Task: estimate the PBEsol result for RuAl (CsCl prototype), Σ5 (310)[001] symmetric tilt grain boundary, interstitial N (solute coverage of one atom per 0.84 nm²) (remark: not checked against measurements).
Answer: E_seg at the most stable site, relative to a bulk RuAl interstitial site (negative = bound) -0.68 eV

Q: What does r²SCAN give for boron interstitial at the coincident-site interface joining RuAl(110) to the Si-terminated 3C-SiC(111) face (1 solute per 1.64 nm², 13:20 surface unit cell match, twist angle 16.1°, SiC strain 0.8% and -1.3%) (remark: not checked against measurements; an idealized interface, with no sites tried inside the SiC; the host has moments that may be an artifact)?
A: The E_seg at the most stable site, relative to a bulk RuAl interstitial site (negative = bound) is -1.40 eV.